Mo₃Ru in Immm; HSEsol+SOC; theoretical band gap 0.00 eV [lab value: Mo3Ru (phase not stated): band gap 0 eV (a metal, no gap)]
BeZnS₂ in Pmc2₁; r2SCAN meta-GGA; volume 16.9 Å3/atom
Ni6Ge2Si in P-62m, +1% biaxial strain in the (0001) plane; r2SCAN meta-GGA; electronic density of states near the Fermi level (within about 0.2 eV) 0.326 states/eV per atom
CoAsO4 in C2/m, +2.4% biaxial strain in the (100) plane, other dimensions held; HSE06+D3(BJ) (remark: without LO-TO splitting); maximum zone-center phonon frequency (no LO-TO splitting) 699 cm^-1
NbMo₄Si in Amm2; HISS; electronic density of states near the Fermi level (within about 0.2 eV) 0.559 states/eV per atom
silicon carbide (SiC) in Pmm2; r2SCAN meta-GGA; lowest optical-branch frequency at the BZ center (negative for an imaginary mode) 238.4 cm^-1; lattice thermal conductivity (κxx + κyy + κzz)/3 at 300 K 155.5 W m-1 K-1; mean κ_lat of the monoisotopic crystal at T = 300 K 165.3 W m-1 K-1 [lab value: SiC (6H, P63mc): thermal conductivity 4.9 W/(cm K) (300 K)]
CaPdBi₂O₆ in R3; DFT (PBEsol) (remark: without LO-TO splitting); maximum zone-center phonon frequency (no LO-TO splitting) 626 cm^-1
LaNi₄Ga in Cmmm; SG4; electronic density of states near the Fermi level (within about 0.2 eV) 0.465 states/eV per atom